DFT results

With r²SCAN, we obtain for the (10-10) surface of Zr6CO (space group R32) (ending in Zr6CO over Zr6CO) an E$_{vac}$ − E$_{F}$ of 3.1 eV. With r²SCAN, we obtain for the (111) surface of Co2HfGa (space group Fm-3m) (ending in Hf over Co) an E$_{vac}$ − E$_{F}$ of 3.0 eV. With r²SCAN, we obtain for the (0001) surface of LaNiSb (space group P63/mmc) (ending in half a plane of La over NiSb) an E$_{vac}$ − E$_{F}$ of 1.7 eV. With r²SCAN, we obtain for the Y$_{3}$Zr$_{3}$CuTe$_{2}$(11$\bar{2}$0) surface (space group P$\bar{6}$2m, #189) (2 Zr termination above CuTe$_{2}$) an E$_{vac}$ − E$_{F}$ of 3.1 eV. Calculations on the (100) surface of A15 Nb3Sn (space group Pm-3n) (ending in Nb2Sn over Nb) with r²SCAN yield an E$_{vac}$ − E$_{F}$ of 4.2 eV. Calculations on the half-Heusler HoPdBi(110) surface (HoPdBi termination above HoPdBi) with r²SCAN yield an E$_{vac}$ − E$_{F}$ of 3.6 eV. With r²SCAN, we obtain for the C15 MgCu$_{2}$(111) surface (Mg termination above Cu) an E$_{vac}$ − E$_{F}$ of 3.9 eV. Calculations on the (001) surface of SrCoZn2Ga (space group P4/mmm) (ending in SrGa over CoZn2) with r²SCAN yield an E$_{vac}$ − E$_{F}$ of 2.9 eV. Calculations on the Nb$_{2}$Co$_{7}$(010) surface (space group Fmmm, #69) (2 Co termination above 2 Co and 2 Co) with r²SCAN yield an E$_{vac}$ − E$_{F}$ of 4.6 eV. Calculations on the (10-10) surface of ThCoSn (space group P-62m) (ending in ThCoSn over Sn) with r²SCAN yield an E$_{vac}$ − E$_{F}$ of 3.6 eV. Calculations on the (111) surface of Ru2MnSn (space group Fm-3m) (ending in half a plane of Ru over Mn) with r²SCAN yield an E$_{vac}$ − E$_{F}$ of 4.2 eV. Calculations on the Cu$_{2}$GeTeS$_{2}$(110) surface (space group Imm2, #44) (a half layer of Te termination above Cu) with r²SCAN yield an E$_{vac}$ − E$_{F}$ of 5.5 eV. With r²SCAN, we obtain for the (0001) surface of MnNi4Ga3 (space group R-3m) (ending in Ga over Ni) an E$_{vac}$ − E$_{F}$ of 4.4 eV. Calculations on the Rh$_{2}$ZnGe(111) surface (space group Fm$\bar{3}$m, #225) (Zn termination above Rh) with r²SCAN yield an E$_{vac}$ − E$_{F}$ of 4.3 eV. With r2SCAN+rVV10, we obtain for the (100) surface of HgIn4Te3 (space group Pmn21) (ending in In over 2 Te) an E$_{vac}$ − E$_{F}$ of 4.7 eV. With r²SCAN, we obtain for the LaMg$_{2}$(0001) surface (space group P6$_{3}$/mmc, #194) (La termination above Mg) an E$_{vac}$ − E$_{F}$ of 3.1 eV. With r²SCAN, we obtain for the L12 ZrIr$_{3}$(110) surface (space group Pm$\bar{3}$m, #221) (ZrIr termination above 2 Ir) an E$_{vac}$ − E$_{F}$ of 3.8 eV. Calculations on the Ga$_{4}$As$_{3}$N(111) surface (space group P$\bar{4}$3m, #215) (Ga termination above As$_{3}$N) with r²SCAN yield an E$_{vac}$ − E$_{F}$ of 5.5 eV. Calculations on the Rh$_{3}$PtGe$_{4}$(001) surface (space group Pm, #6) (Ge termination above Rh, Rh, Ge, Ge and Pt) with r²SCAN yield an E$_{vac}$ − E$_{F}$ of 4.5 eV. Calculations on the B2 FeRh(100) surface (space group Pm$\bar{3}$m, #221) (Fe termination above Rh) with r²SCAN yield an E$_{vac}$ − E$_{F}$ of 3.6 eV. With r²SCAN, we obtain for the CaPd$_{3}$O$_{4}$(111) surface (space group Pm$\bar{3}$n, #223) (Pd$_{3}$O$_{4}$ termination above Ca) an E$_{vac}$ − E$_{F}$ of 5.1 eV. Calculations on the MgCu2-type YFe$_{2}$(100) surface (Y termination above 2 Fe) with r²SCAN yield an E$_{vac}$ − E$_{F}$ of 2.8 eV. With r²SCAN, we obtain for the (100) surface of Y4Ni3Pt (space group Pm) (ending in half a plane of YNi over YPt) an E$_{vac}$ − E$_{F}$ of 3.2 eV. With r²SCAN, we obtain for the (101) surface of RuIr3O8 (space group Immm) (ending in Ru over O) an E$_{vac}$ − E$_{F}$ of 4.1 eV. With r²SCAN, we obtain for the (100) surface of ScHf3Si4 (space group Pm) (ending in ScSi over Si) an E$_{vac}$ − E$_{F}$ of 3.6 eV. Calculations on the Mn$_{2}$Au$_{5}$(001) surface (space group C2/m, #12) (Au termination above Mn) with r²SCAN yield an E$_{vac}$ − E$_{F}$ of 4.7 eV. Calculations on the Mn$_{2}$CoAl$_{3}$(001) surface (space group P4/mmm, #123) (Al termination above Co) with r²SCAN yield an E$_{vac}$ − E$_{F}$ of 3.4 eV. Calculations on the BaPtSi(100) surface (space group P2$_{1}$3, #198) (Si termination above Ba) with r²SCAN yield an E$_{vac}$ − E$_{F}$ of 2.9 eV. Calculations on the CaRuO$_{3}$(010) surface (space group Pnma, #62) (O termination above Ru) with r²SCAN yield an E$_{vac}$ − E$_{F}$ of 4.8 eV. Calculations on the Mg$_{3}$Cr$_{2}$Al$_{18}$(111) surface (space group Fd$\bar{3}$m, #227) (3 Al termination above Mg$_{3}$Cr) with r²SCAN yield an E$_{vac}$ − E$_{F}$ of 4.2 eV. With r²SCAN, we obtain for the NbPd$_{3}$Zn$_{2}$(001) surface (space group P4/mmm, #123) (Zn termination above Pd and Zn) an E$_{vac}$ − E$_{F}$ of 3.6 eV. With r²SCAN, we obtain for the Mg$_{2}$CoIr$_{5}$B$_{2}$(110) surface (space group P4/mbm, #127) (MgIr$_{2}$ termination above B) an E$_{vac}$ − E$_{F}$ of 4.8 eV.